compound  space group  system  theory  valence band maximum below the vacuum level [eV]
lanthanum chromium oxide(001)  Pnma, orthorhombic  terminated by 2 O over O, from the bulk band edges  HSE06  6.12
silver aluminum diselenide(011̄5)  R3̄m, rhombohedral  terminated by half a plane of Ag over Se, from the bulk band edges  HSE06  6.19
enargite Cu₃AsS₄(010)  -  terminated by Cu₂S₂ over CuAsS₂, from the bulk band edges  HSE06  5.54
La₃AgGeS₇(112̄0)  P6₃, hexagonal  terminated by half a plane of Ag₂Ge₂S₂ over S, from the bulk band edges  HSE06  6.13